Calculated properties

Calculations on an O atom (bonded to 1 In, 1 Ga and 1 Zn; 2.92 Å from the defect) at interstitial H (charge +1; as a hydroxyl; nearest metals Zn at 2.3 Å, Ga at 2.6 Å, Ga at 2.7 Å, In at 2.9 Å and Zn at 2.9 Å) in amorphous In-Ga-Zn-O (In:Ga:Zn = 1:1:4) with r2SCAN meta-GGA (remark: such values missed their lab check; a learned potential made the glass) yield a nuclear quadrupole coupling constant C_Q of ¹⁷O of 4.53 MHz and an asymmetry parameter of the nuclear quadrupole interaction of 0.73.

Calculations on a H–Na defect pair (H(i)–Na(Ca)) in fluorite CaF2 (charge 0, C2v symmetry, local vibrational mode: the 3rd highest of 4, a bend or wag of H across its bonds to F and F) with HSE06 at r2SCAN's lattice yield a wave number within the harmonic approximation of 1134 1/cm.

With harmonic transition-state theory on rev-vdW-DF2, we obtain for CH2NH* → CHNH* + H* on D0₂₃-ZrAl3(110), Al-terminated (remark: this method missed its lab check on barriers) a base-10 logarithm of the forward reaction rate constant in s⁻¹ at 200 °C of 6.6, a base-10 logarithm of the forward reaction rate constant in s⁻¹ at 300 °C of 7.7, a base-10 logarithm of the forward reaction rate constant in s⁻¹ at 400 °C of 8.5, a log10(k_rev/s⁻¹) at 300 °C, per site at unit coverages of 7.0 and a log10 of the reaction probability per incident gas molecule at 300 °C of 0.0.

Calculations on Mg-site Cu (Cu(Mg)) in MgO (space group Fm-3m) (spin magnetic moments of 1 and 0 μB in charge states 0 and -1, respectively) with r2SCAN meta-GGA (remark: this method missed its lab check) yield an acceptor level (0/-1) above E_v of 3.10 eV and an acceptor level (0/-1) below E_c of 2.59 eV.

Calculations on thermal ALD of copper on Cu(111) from Cu(acac)(P(CH3)3) then HCOOH (doses: 10 Pa for 2 s then 100 Pa for 10 s, with 5 s purges, acac: acetylacetonate) with a mean-field microkinetic model on r2SCAN+rVV10//rev-vdW-DF2 (worse than guessing on published processes) (remark: this model missed its lab check; the model has no sink for the precursor's carbon, so any that stays limits growth; unlimited, CVD-like growth from an endless supply of gas, with solid C favoured) yield a net Cu growth per cycle at 200 °C of 59000 atoms/nm² and a net Cu growth per cycle at 300 °C of 9000 atoms/nm².

With LAK on r2SCAN geometries, we obtain for an O atom (bonded to 3 Ga at 1.84 to 1.89 Å) (the highest in coupling of 4 such) in amorphous Ga2O3 (defect-free, quenched sample 5) (remark: such values missed their lab check; a learned potential made the glass) a nuclear quadrupole coupling constant C_Q of ¹⁷O of 5.63 MHz.

Calculations on vacancy-mediated Zn diffusion in IrO2 (space group P42/mnm) (substitutional on the Ir site, paired with V_Ir) with PBEsol on r2SCAN geometries (remark: not checked against measurements; a structure wasn't relaxed in its final electronic state) yield an E_b(solute–vacancy), with E_b > 0 for attraction of 0.01 eV.

Calculations on Si-site Mn impurity at the 30-degree Shockley partial dislocation in Si (space group Fd-3m) (Burgers vector 1/6⟨112⟩, line along ⟨110⟩, glide plane (111), core structure: glide set, with its core atoms paired along the line, one defect per 15.4 Å of line) with HSE06 on r2SCAN geometries (remark: the same calculation in r2SCAN missed its lab check) yield a defect–dislocation binding energy at E_F = E_V + 0.16 eV, positive for attraction of 0.93 eV and a defect–dislocation binding energy at E_F = E_V + 1.11 eV, positive for attraction of 1.05 eV.

With r2SCAN+rVV10 on rescaled r2SCAN geometries, we obtain for the bound S–vacancy pair, with the vacancy on the Ti site, in TiAlN2 (space group I41/amd) (2-fold N-coordinated S, single Al-on-Ti antisite, vacancy formation counted, reference H2S minus H2 for S, pure Ti for the removed atom) (remark: not checked against measurements) a dissolution energy neglecting zero-point vibrations of 7.17 eV and a solution energy including r2SCAN zero-point energy of 7.11 eV.

Calculations on a Si atom (bonded to H and 3 Cl, and to Al of the surface) of intact adsorbed SiHCl3 on adsorbate-free Al (111) facet (0.91 nm⁻² coverage) with r2SCAN+rVV10 (remark: partly dissociated, with a bond stretched by over 18%; at best metastable, as a reacted form is lower) yield a bond length d(Si-H) of 1.48 Å, a smallest bonded Si–Cl distance of 2.07 Å, a Si-Cl bond length (max) of 2.50 Å, a Si–Al bond length to the surface of 2.51 Å and a height relative to the topmost heavy atom of the surface before adsorption of 2.6 Å.

Calculations on the Cl adatom on Ta-precovered, Si-terminated TaSi2(10-12) (17.7 Ta/nm²) (slab cell with a surface area of 1.53 nm²) with r2SCAN+rVV10//rev-vdW-DF2 (remark: the same calculation in rev-vdW-DF2 missed its lab check on clean surfaces; the surface itself rearranges; an adsorbed state may be short-lived; the layer has a lower arrangement that the search missed) yield an E_ad (negative = bound) of -5.18 eV.

With r2SCAN meta-GGA, we obtain for lanthanum-doped HfO2 in the polar Pca2_1 phase, La on 6.25% of cation sites with compensating V_O on 1.56% of O sites (in-plane lattice fixed to the polar phase's (001) plane at -1% biaxial strain, most stable orientation of this phase, one Hf30La2O63 special quasirandom structure) (remark: not checked against measurements) a minimum pseudocubic lattice parameter of 5.006 Å, a b_pc (a_pc ≤ b_pc ≤ c_pc) of 5.139 Å and a longest pseudocubic lattice constant of 5.228 Å.